First-principles data

We ran r2SCAN on ZrSi3O8 [P3] (-0.8% uniaxial strain along [0001]) and found that its a-axis lattice constant is 5.290 Å, its unit cell dimension c is 9.068 Å, its density is 2.293 g/cm³, its average nearest-neighbor distance ⟨d_NN⟩ is 1.639 Å, its d_min(O–first shell) is 1.600 Å and its longest center-to-vertex distance in the O coordination polyhedron is 1.620 Å.
When MgBe2As2 [No. 164] is calculated with PBEsol (remark: without LO-TO splitting), the highest Γ-point phonon frequency is 482 cm⁻¹.